First-principles data

compound; space group; system; theory; result
Ru6Ta5Ti; P2/m, No. 10; at 12 GPa; r2SCAN+rVV10; density of states within about 0.4 eV of the Fermi level 0.541 states/eV per atom
Ta5ZrC6; P-3m1, No. 164; -; DFT-r2SCAN; density of states within about 0.4 eV of the Fermi level 0.285 states/eV per atom
SnCuNi2; P3m1, No. 156; -4.5% biaxial strain in the (0001) plane; DFT-PBE; "density of states within about 0.4 eV of the Fermi level 0.571 states/eV per atom; energy relative to the unstrained cell 52.68 meV/atom; mean in-plane stress, positive in tension -13.56 GPa"
CrMoW2C4; Cm, No. 8; -; SCAN; density of states within about 0.4 eV of the Fermi level 0.223 states/eV per atom
InAg2; Pmm2, No. 25; -; DFT (LDA); density of states within about 0.4 eV of the Fermi level 0.302 states/eV per atom
HfZr2TaSe8; P2/m; -2.4% uniaxial strain along [001]; PBE+D3(BJ); "density of states within about 0.4 eV of the Fermi level 0.287 states/eV per atom; energy relative to the unstrained cell 2.596 meV/atom; uniaxial stress, positive in tension -1.513 GPa"
Ni2AgIn; P-6m2; +3% biaxial strain in the (0001) plane, other dimensions held; DFT-PBEsol; "density of states within about 0.4 eV of the Fermi level 0.770 states/eV per atom; energy relative to the unstrained cell 20.73 meV/atom; mean in-plane stress, positive in tension 6.613 GPa"
Ni3Pt4CoSi8; Pm, No. 6; +1.6% uniaxial strain along [001]; DFT-PBE; "density of states within about 0.4 eV of the Fermi level 0.287 states/eV per atom; energy relative to the unstrained cell 1.921 meV/atom; uniaxial stress, positive in tension 2.840 GPa"